RPBE ΔSCF on r2SCAN+rVV10 geometries run on bare Cu(111) surface, Al atom (bonded to 2 C, and to 3 Cu of the surface) of intact adsorbed AlHMe2, coverage 1.14 per nm² (remark: not checked against measurements) finished: core-level Al 2p3/2 binding-energy shift (relative to Al bonded to H and 2 C in gaseous AlHMe2, after adding the adsorbate-free surface's work function) = -2.85 eV
DD-PBE0 run on interstitial O2 molecule in a-InZnO with In:Zn = 2:1, at a site beside a void where it rests at charge 0 as a triplet O2 molecule, with O bonded to no metal, and O bonded to Zn at 2.27 Å, Zn at 2.45 Å, Fermi level at the conduction band minimum, against O2 gas (remark: a learned potential made the glass; not checked against measurements, and a related check on crystals missed; without dispersion; one site in one model) finished: formation energy at charge 0 = 1.21 eV, formation energy at charge -1 = 0.64 eV, formation energy at charge -2 = 0.10 eV
DFT-r2SCAN run on ZnInGaO4 (R3m), Al replacing Ga (Al_Ga), ordered model, neutral finished: Al–O interatomic distance (3 closest O neighbours) = 1.84 Å, Al–O stretching force constant for the 3 nearest O neighbors = 7.5 eV/Å², distance between Al and its 4th closest O neighbour = 1.90 Å, spring constant along the line from aluminum to the 4th closest oxygen atom = 4.1 eV/Å², distance between Al and its 5th closest O neighbour = 1.92 Å, spring constant along the line from aluminum to the 5th closest oxygen atom = 3.8 eV/Å²
rev-vdW-DF2 run on niobium incorporated at one Si lattice site 4.5 Å beneath the CoSi2(111) surface (Si-terminated) finished: signed vertical distance of Nb above the clean slab's top atoms = -4.44 Å, Nb offset from the lattice site = 0.10 Å, shortest Nb–Co distance = 2.38 Å, shortest Nb–Si distance = 2.73 Å, AIM atomic charge q_Nb = 1.12 e, Δr_max (host atoms) = 0.25 Å
rev-vdW-DF2 run on Mo((CH3)3CN)2(CH3NCH2)(N(CH3)2) adsorbed on Mo(110) precovered with 14.3 Si per nm², 1.75 nm² cell (remark: the surface itself rearranges; an adsorbed state may be short-lived) finished: smallest bond length between Mo of the adsorbate and Si of the surface = 2.47 Å, smallest bond length between C of the adsorbate and Si of the surface = 1.91 Å, smallest bond length between N of the adsorbate and Si of the surface = 1.77 Å, maximum Mo-N bond length within the adsorbate = 2.33 Å, maximum C-N bond length within the adsorbate = 1.53 Å, maximum C-C bond length within the adsorbate = 1.55 Å
DFT-r2SCAN run on C (Fd-3m), Ag migration by the interstitial mechanism, path: the lowest for long-range travel, charge +1 (remark: this method missed its lab check) finished: activation volume for migration (positive when the barrier increases with pressure) = 0.1 Å3, rate of change of the diffusion barrier with equibiaxial tensile strain in the (001) plane = -4 meV/%, lower limit over orientations of the slope of hopping barrier versus tensile strain, uniaxial loading along [110] = -355 meV/%, max. dE_m/dε over orientations (uniaxial stress ∥ [110], tensile ε > 0) = 352 meV/%
r2SCAN+rVV10 run on polar orthorhombic (Pca2_1) ZrO2, Al on 3.12% of cation sites, Y on 3.12% of cation sites, compensating O vacancies on 1.56% of O sites, stress-free, one quasi-random Zr30AlYO63 cell finished: Z*(Al), mean = 3.12 e, Z*(Zr), mean = 5.34 e, Z*(Y), mean = 4.00 e, Z*(O), mean = -2.65 e
DFT-PBEsol run on RhIn3 (P42/mnm), r2SCAN structure finished: ρ₀λ product along a (constant mean free path approximation) = 47.8 ×10⁻¹⁶ Ω m², product of bulk resistivity and electron mean free path for current along c, with constant mean free path = 32.3 ×10⁻¹⁶ Ω m², ρλ product (constant mean free path, from the direction-averaged conductivity) = 41.2 ×10⁻¹⁶ Ω m²